First-principles data

| Compound | Case | Method | Remark | Fermi level above the amorphous Y2O3 VBM at which charge states +2 and 0 have equal formation energy [eV] |
|---|---|---|---|---|
| an O vacancy near the interface of amorphous Y2O3 on amorphous SiO2 | 4.3 Å into the amorphous SiO2 from interface 1, at a site bonded to 2 Si | HISS | one site in one model; not converged with the cell's size; the same calculation in HSE06 missed its lab check | 2.08 |